Computed values

When the (110) surface of MgLaAgIn (F-43m) (10.3 Å film) is calculated with DFT-HSE06 (remark: doubtful), the mean density of states in a window of roughly ±0.2 eV centred on EF is 0.494 states/eV per atom.